Within PBE0-D3(BJ)//ωB97X-D3(BJ), gaseous RhCp(NMe3) (name: (cyclopentadienyl)(trimethylamine)rhodium) (remark: not checked against measurements; a ground state's spin is unsure; the ion is at best metastable; a dipole-bound anion wouldn't show in this basis) is found to have an EA_ad of -0.04 eV.
Within RPBE//rev-vdW-DF2, the reaction MoO2(acac)2* → MoO2(CH3C(O)CC(CH3)O)(acac)* + H* on Mo(110) precovered with 11.4 Si per nm² (1.75 nm² cell, acac: acetylacetonate) (remark: the barrier may be too high, as the path starts above the reactants' lowest state; it binds differently on the clean surface) is found to have a change in transition-state energy from the clean surface, with both energies relative to the gas of 3.78 eV.